DFT results

| Formula | Symmetry | System | Theory | Remark | Result |
|---|---|---|---|---|---|
| perovskite CaTiO3 with 4 La for Ca and 4 Sc for Ti in 8 formula units | - | one quasi-random cell, stress-free, space group P1, pseudocubic axes a ≤ b ≤ c | r2SCAN+rVV10 | not checked against measurements; the perovskite cell's tilts and polarity may come from its cation order; the cell is polar, so this may be a frozen ferroelectric's response; includes local shifts around the defects | ionic contribution to the polarization based on formal charges 4.9 μC/cm² |
| Mo | Im-3m | B-H pair (interstitial B and interstitial H), 108-site supercell, 3.60 Å apart, sharing 1 host neighbour, B beside 6 Mo, H beside 4 Mo | RPBE on rescaled r2SCAN geometries | not checked against measurements | pair binding energy (positive when binding is favorable) 0.082 eV |
| a-GaZnO (Ga:Zn = 1:1) | - | Zn atom (neighbours O at 1.95, 1.98, 1.98 and 2.13 Å; nearest metal Zn at 2.66 Å; 4.02 Å from the defect) at an O vacancy holding one H (charge 0; as H on metal; the missing O was bonded to 1 Ga and 3 Zn; nearest metals Zn at 1.9 Å, Zn at 2.1 Å, Ga at 2.1 Å, Zn at 3.0 Å and Ga at 3.3 Å) | DFT (r2SCAN) | not checked against measurements; a learned potential made the glass; the structure isn't a minimum in HSE06; it may ionize in a larger cell; the isotropic part lacks core polarization; this form is never the stable one in HSE06 | ⁶⁷Zn isotropic hf coupling 82.2 MHz; smallest-magnitude principal value of the ⁶⁷Zn hyperfine tensor 78.7 MHz; principal ⁶⁷Zn hyperfine coupling constant of intermediate magnitude 80.3 MHz; principal ⁶⁷Zn HFCC (largest in magnitude) 87.4 MHz |
| initially bare wurtzite ZnO(10-10), then modified (O replaced by 2 Cl: 1.5 per nm²) | - | recoil ejection of Zn from the surface, kick along the outward normal to the Zn atom, which has 2 Zn-O and 2 Zn-Cl bonds to the surface and lies 2.85 Å below the highest atom, 1.34 nm² cell at 0 K | DFT (r2SCAN) | not checked against measurements | neutral Zn removal energy at frozen geometry 7.13 eV |
| wurtzite Zn₀.₆₇Mg₀.₃₃O with scandium substituted on 12.5% of cation sites and a compensating cation-vacancy concentration of 6.25% of cation sites | - | stress-free, one quasi-random Zn23Mg16Sc6O48 cell, single domain | DFT (LDA) | not checked against measurements | stress-form piezoelectric constant (e31) -0.44 C m⁻²; stress-form piezoelectric constant (e15) -0.33 C m⁻²; effective piezoelectric stress coefficient e31,f of a clamped film -4.22 C m⁻² |
| fluorinated bixbyite In₂O₃(111), 3.4 bridge-bonded F per nm² | - | recoil ejection of InF from the surface, kick along the outward normal to the group InF as a whole with ligands that it shared with its neighbours, which has 3 In-O, 2 In-F and 2 F-In bonds to the surface and whose In lies 1.50 Å below the highest atom, 1.78 nm² cell at 0 K, one trajectory after a recoil of 12.94 eV, the departing fragment being the kicked atoms with any ligands that hung on them, less any that have broken away | r2SCAN molecular dynamics | - | normal kinetic energy of the departing fragment at 139.3 fs 1.22 eV; normal kinetic energy of the departing fragment at 178.28 fs 1.13 eV; normal kinetic energy of the departing fragment at 226.28 fs 0.59 eV; normal kinetic energy of the departing fragment at 289.28 fs 0.37 eV |
| beta-Ga₂O₃ | No. 12 | nearest-neighbor Ca_Ga–V_Ga pair, on the Ga site with 4 O neighbours at a mean 1.84 Å and the Ga site with 6 O neighbours at a mean 2.00 Å, net spin 1 μB at charge +1 and 2 μB at charge 0 | hybrid DFT (HSE06) | the same atoms are lower as another defect; the spin is unsure; may be a broken-symmetry spin state; such values missed their lab check | lattice relaxation energy in charge state +1, starting from the relaxed structure of charge state 0 1.20 eV; Huang–Rhys factor in charge state +1, starting from the geometry of charge state 0 31; effective harmonic phonon energy of the q = +1 potential energy curve in the +1/0 configuration coordinate diagram 32 meV; lattice relaxation energy in charge state 0, starting from the relaxed structure of charge state +1 1.28 eV; Huang–Rhys factor in charge state 0, starting from the geometry of charge state +1 31; effective harmonic phonon energy of the q = 0 potential energy curve in the +1/0 configuration coordinate diagram 36 meV |
| TaC | No. 225 | free-standing 2.97 nm thick (111) film, 23 atomic layers, both faces Ta-terminated | DFT (r2SCAN) | this method missed its lab check on elements' work functions | electron work function 4.84 eV |
| shorted metal-ferroelectric-metal structure of Pca2_1 Hf₀.₅Zr₀.₅O₂(001) with Ag(110) as top and bottom electrodes | - | 8 cation planes thick, ordered alloy, fcc Ag strained to fit the film, abrupt single-domain model, polarization counted from cubic fluorite | r2SCAN+rVV10 | not checked against measurements; the electrode is strained by up to 6.8%; an electrode reconstructed | zero-field surface-normal polarization of the local structure at mid-thickness (cubic fluorite taken as P = 0) 49.8 μC/cm²; displacement field D in the middle of the film 48.5 μC/cm²; out-of-plane strain at the film centre with respect to bulk constrained to the same in-plane lattice -0.1 % |
| the gas-phase ligand exchange MoBr4 + SiH2I2 → MoBr3I + SiH2BrI | - | - | PW6B95-D3(BJ)//ωB97X-D3(BJ) | not checked against measurements | activation enthalpy at 298 K relative to the separated reactants on the triplet surface 53.3 kJ/mol |
| loss of one CH₃CH(CH₂)CH₃ ligand from Al(CH₃CH(CH₂)CH₃)2F* to form Al(CH₃CH(CH₂)CH₃)F* and CH₃CH(CH₂)CH₃* on aluminum-terminated NiAl(100) | - | - | optB88-vdW//rev-vdW-DF2 | this method puts whole depositions too far uphill | reaction energy E_rxn, non-interacting separate adsorbates -0.37 eV |
| 3C-SiC | No. 216 | Nᵢ defect, net spin 0 μB at charge +1 and 1 μB at charge 0 | DD-r2SCAN + one-dimensional multiphonon theory with HSE06 coupling | the spin is unsure; a lower electronic state was found; such values missed their lab check badly, and real capture can be far faster | hole capture cross-section σp at room temperature via direct multiphonon emission, defect charge q = 0 before capture 2.8e-17 cm² |
| adsorbed CH₃CH(CH₂)CH₃ on the Al-terminated (110) surface of Al₃Ta at a preadsorbed Al coverage of 17.2 atoms nm⁻² | - | 1.4 nm² cell | rev-vdW-DF2 | the surface itself rearranges | q_Bader(ads) -0.72 e; adsorption-induced work function change 0.00 eV; highest harmonic vibrational frequency of the adsorbate 3001 cm⁻¹ |
| amorphous mixed oxide of indium, gallium and zinc in the atomic proportions 2:1:3 | - | O atom (bonded to 2 In, 1 Ga and 1 Zn; 3.01 Å from the defect) at an O vacancy (charge +2; the missing O was bonded to 2 In and 2 Zn; nearest metals Zn at 2.1 Å, In at 2.3 Å, In at 2.3 Å, Zn at 2.4 Å and Zn at 3.5 Å) | LAK on r2SCAN geometries | such values missed their lab check; a learned potential made the glass | ¹⁷O QCC (C_Q) -3.07 MHz |
| Cu | No. 225 | Mn-O pair (Mn on Cu's site and interstitial O), 108-site supercell, 4.07 Å apart, sharing 1 host neighbour, O beside 6 Cu | RPBE on rescaled r2SCAN geometries | not checked against measurements | pair binding energy (positive when binding is favorable) 0.028 eV |
| a-InGaO (In:Ga = 3:1) | - | O atom (bonded to 3 In and 1 Ga; 3.91 Å from the defect) at an O vacancy holding one H (charge +1; as H on metal; the missing O was bonded to 3 In and 1 Ga; nearest metals Ga at 2.0 Å, In at 2.1 Å, In at 2.2 Å, In at 2.4 Å and In at 3.6 Å) | HSE06 on r2SCAN geometries | such values missed their lab check; a learned potential made the glass | ¹⁷O QCC (C_Q) 1.99 MHz |
| beta-Si3N4 | P63/m | vanadium (V, which isn't a vacancy) on Si's site, charge -1, spin 1, about Cs symmetry, nucleus: Si with 4 N at 1.68 to 1.75 Å, 2.95 Å from the atom with the most spin | r2SCAN on HSE06 geometries | - | N↑ − N↓ in the atom's Voronoi cell 0.005 electrons |
| a-SiO₂ (4.1 OH/nm²) | - | band of the Si-O stretch of OH bonded to Si (mixed with the bend of OH bonded to Si; motion of the slab's own bonds; the highest in wavenumber of 3 such; one mode per cell) at the reacting site after the step O-H* + SiMe3Cl → O-SiMe3* + HCl, 1.5 nm² cell | r2SCAN+rVV10 | one small patch, and a learned potential made the glass; the product may have lower forms | average bond length for the stretching mode 1.595 Å; longitudinal interatomic force constant (Cartesian IFC) of the bond 32.0 eV/Å²; fraction of the band's vibrational character from the assigned motion 33 % |
| clean 2×1-reconstructed Si(001) surface | - | band of the Si-Cl stretch of Cl bonded to Si (one mode per cell) at the reacting site after the step SiH3Cl(g) → SiH2Cl* + H* (at neighbouring atoms of two dimers in one row (bare Si and bare Ge)), 2.4 nm² cell | DFT (PBEsol) | the product may have lower forms | average bond length for the stretching mode 2.064 Å |
| As vacancy with added H near the interface of Al₂O₃ on cation-terminated In₀.₅Ga₀.₅As(001) | - | 2.0 Å into the In0.5Ga0.5As from interface 1, the upper cation-terminated (001) face of In0.5Ga0.5As against Al2O3 | hybrid DFT (HSE06) | one site in one model; one charge is only metastable; the passivant doesn't stay bonded at the defect; includes a wider rearrangement of the stack; its depth differs with its charge; this method missed its lab check | defect transition level (+4/+2) above EV of In₀.₅Ga₀.₅As -0.15 eV; defect transition level (+1/0) above EV of In₀.₅Ga₀.₅As -0.02 eV |
| amorphous-phase SrTiO₃ | - | reaction Ti-O + NH3 → Ti-NH2 + H-O of one molecule with one Ti-O bond, at one 1.77 Å bond picked for a low transition state, with the attacked Ti bonded to 5 O, and the leaving O to 1 Ti and 3 Sr at angles of 91°, 100° and 147° to the bond | r2SCAN+rVV10 | not checked against measurements; a learned potential made the glass; other bonds change too; the search is unsure in glasses with a metal | E(pre-reaction complex) − E(empty glass) − E(free molecule) 0.17 eV |
| transition state of the gas-phase silylation Co(Me-amd)2 + SiH4 → Co(Me-amd)(SiH3) + HMe-amd | - | quartet path; HMe-amd: N,N'-dimethylacetamidine, Me-amd: N,N'-dimethylacetamidinate | ωB97X-D3(BJ) | - | imaginary frequency ν‡ (absolute value) 1366 cm⁻¹; length of the additional Co-H bond between the two reactants 1.83 Å; Mayer bond order of the extra cobalt–hydrogen bond connecting the two reactant fragments 0.23; Σq_Hirshfeld (atoms of reactant 1) 0.08 e; excess of spin-up over spin-down electrons on the first reactant's atoms 2.92 |
| AsH3 adsorbed on bare hexagonal La2O3(0001) | - | coverage 0.83 per nm², intact | ωB97M-V//r2SCAN+rVV10 | not checked against measurements | Ead (negative values indicate attraction to the surface) -0.38 eV |
| bixbyite Y₂O₃ | - | He interstitial migration, path: the lowest for long-range travel, charge 0 | hybrid DFT (HSE06) | not checked against measurements | lowest principal component of the activation elastic dipole tensor, transition state minus the orientation average of the ground state (positive if the crystal expands) -0.2 eV; intermediate principal value of the saddle-point elastic dipole tensor relative to the orientation-averaged ground state (positive = expansive) 2.0 eV; ΔP_max, largest principal elastic dipole of the transition state after subtracting the orientation-averaged ground-state dipole (positive for dilatation of the crystal) 4.0 eV |